Computed values

* SrMnCuP₂ (#119): PBEsol (remark: not the ground state) density 5.168 g/cm³, mean distance to the nearest neighbour 2.484 Å, lattice constant a 3.873 Å, lattice constant c 11.48 Å, mean distance from the Cu site to its 4 nearest neighbours 2.311 Å
* ordered Ga₀.₄Al₀.₆P (#8): optPBE-vdW calculated band gap 1.77 eV